Simulation summary

1. rock-salt MgO, S substitutional on O (SO), charge +3, spin 1/2, about C1 symmetry, nucleus: Mg with 5 O at 1.91 to 2.17 Å and 1 S at 2.35 Å, 2.35 Å from the atom with the most spin: r2SCAN on HSE06 geometries (remark: this charge is never the stable one; the isotropic part lacks core polarization) isotropic HFCC of magnesium-25 1.74 MHz, anisotropic ²⁵Mg hyperfine coupling constant b (A∥ = a + 2b) -0.47 MHz
2. monoclinic ZrO2, vacancy-Mg pair (VO–MgZr), charge -1, spin 1/2, on the O site with 3 Zr at a mean 2.09 Å, about C1 symmetry, nucleus: Mg with 6 O at 2.04 to 2.36 Å, part of the defect, 4.22 Å from the atom with the most spin: PBEsol on HSE06 geometries (remark: the isotropic part lacks core polarization) isotropic HFCC of magnesium-25 -3.91 MHz, anisotropic ²⁵Mg hyperfine coupling constant b (A∥ = a + 2b) -0.37 MHz